Simulation summary

Formula & Symmetry & Functional & Static dielectric constant & observed \\
\hline
trigonal MgBe2P2 & #164 & DFT-r2SCAN & 16.4 & - \\
tetragonal Li2BaSiS4 & #121 & DFT-r2SCAN & 8.5 & - \\
monoclinic MgWO4 & - & DFT-r2SCAN & 13.3 & static permittivity = 18 (298 K, component eps11, 5-500 kHz) \\
monoclinic CuHS & #13 & r2SCAN+D4 & 8.0 & - \\
orthorhombic Na2CuP & #63 & r2SCAN+rVV10 & 14.2 & - \\
rhombohedral KSb(PO4)2 & #148 & r2SCAN+rVV10 & 6.8 & - \\
orthorhombic ZrSnO4 & #30 & DFT-r2SCAN & 17.5 & - \\
monoclinic Ba2Bi2O2Se3 & #12 & DFT-r2SCAN & 48.3 & - \\
hexagonal SrZnOSe & #186 & DFT-r2SCAN & 10.4 & - \\
orthorhombic NaLi2Br3 & #36 & DFT-r2SCAN & 4.5 & - \\
monoclinic Al(SCN)Cl2 & #6 & r2SCAN+rVV10 & 6.0 & - \\
rhombohedral LiPbCl3 & #161 & DFT-r2SCAN & 16.9 & - \\
hexagonal KTlTe2 & #187 & r2SCAN+rVV10 & 10.8 & - \\
tetragonal CsBa2I4Cl & #140 & r2SCAN+rVV10 & 13.2 & - \\
rhombohedral KNi2S3 & #166 & DFT-r2SCAN & 13.4 & - \\
orthorhombic NaOH·H2O & #33 & DFT-r2SCAN & 9.8 & - \\